{"formula": "oxygen vacancy with incorporated hydrogen near the interface between amorphous HfO2 and the amorphous Al2O3 beneath it", "case": "depth in a-HfO2 = 1.9 Å, relative to interface 1", "xc": "HSE06", "remark": "one site in one model; this method missed its lab check", "A_iso(177Hf) of the atom with the highest spin population, q = 0 [MHz]": 215.7}